DFT results

We ran HSE06 on Zn on Al's site next to interstitial H in α-Al2O3 in R-3c and found that its binding energy (positive if they attract) (Zn_Al(+1) + H_i(+1) → Zn_Al–H_i(+2)) is 0.24 eV, its binding energy (positive if they attract) (Zn_Al(0) + H_i(+1) → Zn_Al–H_i(+1)) is 0.42 eV, its binding energy (positive if they attract) (Zn_Al(-1) + H_i(+1) → Zn_Al–H_i(0)) is 0.89 eV and its binding energy (positive if they attract) (Zn_Al(-1) + H_i(-1) → Zn_Al–H_i(-2)) is -0.20 eV.
When a randomly mixed alloy of IrAs$_{2.25}$P$_{0.75}$ in Im$\bar{3}$ is calculated with r²SCAN, the mean nearest neighbour distances (Ir–As) is 2.45 Å, the mean nearest neighbour distances (Ir–P) is 2.37 Å, the mean nearest neighbour distances (As–As) is 2.50 Å, the mean nearest neighbour distances (As–P) is 2.45 Å and the mean nearest neighbour distances (P–P) is 2.38 Å.
When Sn on In's site in AgCd2InS4 in I-42m is calculated with r2SCAN+rVV10 with HSE06 band edges (remark: further charges may be stable), the unpaired electrons (charge +1) is 0.00 and the unpaired electrons (charge 0) is 1.
We ran r²SCAN on the tetragonal Al$_4$Ir$_3$La$_2$Pt(100) surface in P$\bar{4}$m2 (top layer LaIr$_2$Al$_2$, then LaIrPtAl$_2$) and found that its work function is 3.78 eV.